transition-state theory on r²SCAN+rVV10 with PBEsol's prefactor predicts that a stepped Rh(100) surface with a single Ru adatom at a close-packed step (remark: this method missed its lab check on barriers; the program warned about an electronic state; functionals disagree on its spin; the slab's magnetism may be an artefact) has a rate per path of hopping on the terrace (25 °C) of 3.2e-06 s⁻¹, a rate per path of hopping on the terrace (100 °C) of 0.013 s⁻¹, a rate per path of hopping on the terrace (250 °C) of 170 s⁻¹ and a rate per path of hopping on the terrace (400 °C) of 32000 s⁻¹. transition-state theory on PBEsol with r²SCAN+rVV10's prefactor predicts that Ir/Ir(111), single adatom at a B-type step with alternating Ir and W edge atoms (remark: the same calculation in r2SCAN+rVV10 missed its lab check on barriers; the added element's arrangement is assumed) has a rate per path of hopping on the terrace (25 °C) of 1000 s⁻¹, a rate per path of hopping on the terrace (100 °C) of 80000 s⁻¹, a rate per path of hopping on the terrace (250 °C) of 1.2e+07 s⁻¹ and a rate per path of hopping on the terrace (400 °C) of 1.8e+08 s⁻¹.